Calculations on Nb8Cu3NiAl12 in R-3m with HSE06 (remark: doubtful: it includes the strain energy of another functional's geometry) yield a formation energy of -0.52 eV per atom. With r²SCAN+rVV10, we obtain for rhombohedral perovskite lanthanum gallate (remark: doubtful: it includes the strain energy of another functional's geometry) a formation energy of -3.04 eV per atom. Calculations on Sr2Ag2ZrSe3S2 in C2/m with r2SCAN yield a formation energy of -1.48 eV per atom. Calculations on B20 nickel monosilicide in P2_13 with LDA (remark: doubtful: it includes the strain energy of another functional's geometry) yield a formation energy of -0.43 eV per atom. When NiSi (Pnma) is measured, the formation enthalpy is -85.9 kJ/mol. With PBEsol, we obtain for GdO2 in C2/m a formation energy of -2.99 eV per atom. With PBEsol, we obtain for Cr2SbTe6 in P-31m (remark: not the ground state) a formation energy of -0.10 eV per atom. Calculations on KCd2F5 in Immm with HSE06 yield a formation energy of -2.44 eV per atom. Calculations on AuAlClBr3 in P1 with PET-OMAD-S+D3(BJ) (machine-learned potential) yield a formation energy of -0.90 eV per atom. With OFR2, we obtain for Y6NiSiGe in P-6 a formation energy of -0.49 eV per atom. Calculations on CsHg2GaSe4 in I222 with r²SCAN+SOC (remark: doubtful: it includes the strain energy of another functional's geometry) yield a formation energy of -0.72 eV per atom. Calculations on Ti3WCu2 in P4/mmm with PBEsol yield a formation energy of -0.06 eV per atom. Calculations on Ba3Au2In7 in R-3m with MS-B86bl (remark: doubtful: it includes the strain energy of another functional's geometry) yield a formation energy of -0.50 eV per atom. With PBEsol, we obtain for Zr6ON3 in R3 a formation energy of -1.79 eV per atom. With r2SCAN, we obtain for CaIrIn2 in Cmcm a formation energy of -0.56 eV per atom. With r²SCAN+SOC, we obtain for CsPtF6 in R-3m (remark: doubtful: it includes the strain energy of another functional's geometry) a formation energy of -1.99 eV per atom. Calculations on ordered Ta0.25Nb0.75Sn2 in P422 with HSE06 yield a formation energy of -0.11 eV per atom. With HSE06, we obtain for ZrTiCoGe in Pmc2_1 (remark: doubtful: it includes the strain energy of another functional's geometry) a formation energy of -0.42 eV per atom. Calculations on ScIn3GaN5 in R3m with AM05 (remark: doubtful: it includes the strain energy of another functional's geometry) yield a formation energy of -0.49 eV per atom. With r2SCAN, we obtain for TiCoNi2Si2 in P2_1/m a formation energy of -0.62 eV per atom. Calculations on Cu3AgPb2Te6 in P1 with AM05 (remark: doubtful: it includes the strain energy of another functional's geometry) yield a formation energy of 0.08 eV per atom. With r²SCAN+rVV10, we obtain for hexagonal YGaO3 in P6_3cm a formation energy of -3.06 eV per atom. Calculations on Sr4Ni2Pt6Si3Ge5 in Fmm2 with HSE06 yield a formation energy of -0.81 eV per atom. Calculations on Mg4Pt2PdAg in R-3m with r2SCAN yield a formation energy of -0.70 eV per atom. Calculations on Zr4V8W4C5N3 in Fmm2 with HSE06 (remark: doubtful: it includes the strain energy of another functional's geometry) yield a formation energy of -0.54 eV per atom. With LDA, we obtain for Al3AsSb2 in P63mc a formation energy of -0.22 eV per atom. With r²SCAN+D3(BJ)+SOC, we obtain for MgY2F8 in C2/m (remark: doubtful: it includes the strain energy of another functional's geometry) a formation energy of -4.29 eV per atom. With HSE06, we obtain for HfNb2CN2 in I4mm (remark: doubtful: it includes the strain energy of another functional's geometry) a formation energy of -1.20 eV per atom. Calculations on Hf3TiS3Se5 in Pm with TM (remark: doubtful: it includes the strain energy of another functional's geometry) yield a formation energy of -1.43 eV per atom. With PET-OMat-S+D3(BJ) (machine-learned potential), we obtain for SnSTe in P21/c a formation energy of -0.24 eV per atom. With r²SCAN+rVV10, we obtain for NaMnO4 (sodium permanganate) in P2_1/c (remark: doubtful: it relaxed to a cell whose proportions differ from the given one's by over 8%) a formation energy of -1.52 eV per atom. Calculations on ordered W0.2Mo0.8S2 in Cm with optB88-vdW (remark: doubtful: it includes the strain energy of another functional's geometry) yield a formation energy of -1.11 eV per atom. With HSE06, we obtain for Hf3WC4 in C2/m (remark: doubtful: it includes the strain energy of another functional's geometry) a formation energy of -0.78 eV per atom.